Calculated properties

The (100) face of monoclinic ZnAs₂ (outermost layer ZnAs, subsurface 2 As) was studied in r²SCAN, where its surface formation energy equals 0.4 J m-2.
The (001) face of Ge₄Te₃S [No. 13] (outermost layer Ge, subsurface Ge and Te₃S) was studied in r²SCAN+rVV10, where its surface formation energy equals 0.4 J m-2.